Simulation summary

Q: What does HSE06 give for F replacing O in monoclinic HfZrO4 (Pc) (polar orthorhombic phase, Hf and Zr in alternate (001) planes, charge 0, spin 1/2, on the O site with 1 Hf and 2 Zr at a mean 2.11 Å, about C1 symmetry, nucleus: Zr with 7 O at 2.07 to 2.22 Å, 3.33 Å from the atom with the most spin) (remark: hardly checked against measurements for such a metal; much of the isotropic part may be the PAW potential's error; the isotropic part is numerically unsure by about 3 MHz; the orbital term is left out, and may be large; the isotropic part lacks core polarization)?
A: The zirconium-91 principal hyperfine coupling (smallest in magnitude) is 13.0 MHz, the ⁹¹Zr principal hyperfine coupling constant of intermediate magnitude is 20.2 MHz and the ⁹¹Zr hyperfine interaction tensor eigenvalue of greatest magnitude is 23.9 MHz.